Calculated properties

reaction Co(Cp)* + H* → Co* + CpH* on Al/Co-terminated CoAl(110) / rev-vdW-DF2 (remark: the saddle is only one stage's, and another may be higher; the barrier may be too low, as DFT didn't follow the whole path; DFT didn't follow the whole path) / TS Co···C distance (bond cleavage) 2.88 Å / TS C···H distance (bond formation) 1.11 Å / imaginary frequency of the transition state (magnitude, rigid slab) 28 cm^-1 / net Bader charge of the adsorbate at the transition state -0.84 e / E_ZPE(TS) − E_ZPE(IS) 0.00 eV
gaseous SnC2H6S, the monomer of Sn3(Me)6S3, from the crystal with space group P43212, 4 formula units per primitive cell / rev-vdW-DF2 / magnitude of the molecular dipole 4.84 D
HF adsorbed on hydroxylated m-ZrO2(001), 7.5 bridging OH nm⁻², 0.93 intact molecules per nm² / r2SCAN+rVV10 (remark: at best metastable, as a reacted form is lower in r2SCAN+rVV10) / shortest F_ads–Zr_surf bond distance 2.43 Å / F-H(ads)···O hydrogen bond length (shortest, H···O) 1.51 Å / largest Δr(F–H) upon adsorption 0.078 Å
V_O near the a-HfO2/a-InGaZn4O7 interface, 3.7 Å deep in the a-HfO2 layer measured from interface 1, bonded to 3 Hf / r²SCAN (remark: one site in one model; shallow levels aren't counted; the defect moves or rebonds away from this site; a lower structure may be missing) / charge state stable throughout the band gap of amorphous InGaZn4O7 2 e
amorphous In-Ga oxide (In:Ga = 1:5), O atom (bonded to 3 Ga; 2.67 Å from the defect) at interstitial H (charge -1; as H on metal; nearest metals Ga at 1.6 Å, Ga at 2.0 Å, Ga at 2.4 Å, In at 3.1 Å and Ga at 3.2 Å) / HSE06 on r2SCAN geometries (remark: such values missed their lab check; a learned potential made the glass; usually not the lowest form at this charge) / ¹⁷O quadrupole coupling constant (C_Q) 6.07 MHz
wurtzite ZnO [P63mc], F on O's site next to N on O's site, charge +1, spin 1/2, about Cs symmetry, nucleus: Zn with 1 N at 1.91 Å and 2 O at 1.92 Å, 1.91 Å from the atom with the most spin / HSE06 (remark: the isotropic part lacks core polarization) / isotropic part of the zinc-67 hyperfine coupling -32.9 MHz / b(⁶⁷Zn) (hyperfine convention A∥ = a + 2b) -2.86 MHz
amorphous indium gallium zinc oxide with an atomic ratio of In:Ga:Zn = 1:1:4, O atom (bonded to 1 In, 1 Ga and 2 Zn; 3.04 Å from the defect) at an O vacancy holding one H (charge -1; as H on metal; the missing O was bonded to 1 In and 3 Zn; nearest metals Zn at 1.6 Å, Zn at 1.8 Å, In at 2.0 Å, Zn at 2.1 Å and Zn at 3.5 Å) / r²SCAN (remark: such values missed their lab check; a learned potential made the glass; it may ionize in a larger cell; metals trap two of the electrons, and in HSE06 such forms are almost never as stable as charge +1; the sign means little, as η is near 1) / ¹⁷O quadrupole coupling constant (C_Q) -1.77 MHz / quadrupolar asymmetry parameter ηQ 0.95
amorphous form of InGaZnO4, O atom (bonded to 1 In and 2 Ga; 2.57 Å from the defect) at an O vacancy holding one H (charge -1; as H on metal; the missing O was bonded to 1 In, 1 Ga and 2 Zn; nearest metals Ga at 1.7 Å, Zn at 2.0 Å, Zn at 2.4 Å, In at 3.1 Å and Ga at 3.2 Å) / r²SCAN (remark: not checked against measurements; a learned potential made the glass; it may ionize in a larger cell; metals trap two of the electrons, and in HSE06 such forms are almost never as stable as charge +1; without the cell's charged background, about 0.2 eV higher per unit of positive charge; with the core hole its sign may differ) / O 1s XPS binding energy shift (initial-state approximation) referenced to the mean of all O sites in the defect-free film -0.26 eV / O 1s binding energy shift in the initial-state approximation, relative to the same atom without the defect 0.02 eV
the aqueous cleavage of the Sc-O bond of Sc(OH)F(H2O)-OSc(OH)2(H2O) (a cluster model of Sc2O3) by HF2⁻, 3 further explicit waters, etchant at 1 mol/L, a path on which the metal first binds the new group / ωB97M-V/SMD//B3LYP-D4 (remark: this method missed its lab check; includes the metal's uptake of water; the metal may hold too few waters; forms with a further bridge, which can be much lower, were left out) / relative free energy of the product complex (PC) at 25 °C, with the sum of the isolated reactants set to zero -108.8 kJ mol⁻¹
reaction Zr(N(CH3)2)4* + H* → Zr(N(CH3)2)3* + HN(CH3)2* on Si-terminated ZrSi2(021) (axes c < a < b) / r2SCAN+rVV10//rev-vdW-DF2 (remark: this method puts whole depositions too far uphill) / ΔE of reaction with adsorbates at infinite separation -0.06 eV
slab model of the orthorhombic Pca21 HfO2 (110) surface (free-standing, 8 cation layers), top and bottom surfaces each with 1 NH replacing oxygen per 36 Å² cell, polar direction c / r2SCAN+rVV10 (remark: not checked against measurements) / avg. bond length (cation layer no. 1 from the surface, top/bottom avg.) 2.074 Å / avg. bond length (cation layer no. 2 from the surface, top/bottom avg.) 2.127 Å / avg. bond length (cation layer no. 3 from the surface, top/bottom avg.) 2.128 Å / avg. bond length (cation layer no. 4 from the surface, top/bottom avg.) 2.130 Å
amorphous In-Ga-O with In:Ga = 1:2, O atom (bonded to 1 In and 2 Ga at 1.81 to 2.12 Å), undefected host, quenched structure no. 1 / r2SCAN with semicore states (remark: such values missed their lab check; a learned potential made the glass) / ¹⁷O quadrupole coupling constant (C_Q) 5.48 MHz
otherwise Cl-covered Si(001)-2×1, reaction SiHCl3(g) → SiCl3* + H* (dissociative adsorption) at the two atoms of one dimer (bare Si and bare Si), 2.36 nm² cell / rev-vdW-DF2//r2SCAN+rVV10 (remark: not checked against measurements) / reactant adsorption energy (negative if bound) -0.65 eV / energy change on forming the product from the separated reactants -2.06 eV
substitutional Ru at a top-layer Ni site of the Ni-terminated δ-Ni2Si(100) surface, axes chosen so that b < a < c / r2SCAN+rVV10 on rescaled rev-vdW-DF2 geometries (remark: the same calculation in rev-vdW-DF2 missed its lab check on pure metals; the clean slab may be magnetic) / substitution energy of Ru for Ni relative to solid Ru and ferromagnetic bulk Ni 0.73 eV
alpha-Al2O3 [R-3c], interstitial Mn, in the growth that favours it most, with chemical potentials relative to the elements of 0 eV for Mn / r2SCAN with HSE06 band edges (remark: a lower state may be missing; not checked against measurements) / defect formation energy at the valence band maximum (q = +2) -2.76 eV / defect formation energy at the valence band maximum (q = +1) 2.05 eV / defect formation energy at the valence band maximum (q = -1) 17.09 eV / defect formation energy at the valence band maximum (q = -2) 24.70 eV / defect formation energy at the valence band maximum (q = -3) 33.50 eV / formation energy (EF = Eg/2) 5.35 eV
vacant O site in amorphous In–Ga–Zn oxide (In:Ga:Zn = 3:1:1), structure 5, 168 atoms per cell, EF = EC, μ = ½E(O2) / HSE06 (remark: a learned potential made the glass; not checked against measurements) / minimum formation energy among the sites for charge +2 2.15 eV / minimum formation energy among the sites for charge 0 2.39 eV